r2SCAN+rVV10 with HSE06 band edges gives Si(100) on PtGeSe(010) a valence offset (film less substrate) of 0.357 eV and a conduction offset (film less substrate) of 0.575 eV.
r2SCAN gives a (100)-oriented surface of cubic perovskite BaNbO3 a surface energy of 1.27 J/m2.
r2SCAN+rVV10 predicts that a TbHg(111)/OsAs2(010) stack (remark: this method failed a lab check: work of separation) has a work of separation of 3.05 J/m².
r2SCAN+rVV10 predicts that a MgGeP2(001)/Ge(110) stack, lattice match 2 has a work of separation of 1.65 J/m², a shortest distance across of 2.40 Å and an interface dipole of -0.220 eV.
r2SCAN predicts that HfSnO4 [No. 13] has a net magnetic moment of 0.00 μB/atom.
r2SCAN+rVV10 with HSE06 band edges gives Ca2ZnN2(001) on AlInAs2(100) [zincblende (110)] a valence offset (film less substrate) of 0.918 eV and a conduction offset (film less substrate) of 1.12 eV.
r2SCAN+rVV10 predicts that a ZrTe3(001)/SrTiO3(100) stack has a shortest distance across of 3.22 Å and an interface dipole of -0.467 eV.
r2SCAN+rVV10 with HSE06 band edges predicts that monolayer BiOCl stacked on monolayer PtSSe has an electron barrier from the lower sheet into the upper of -0.789 eV.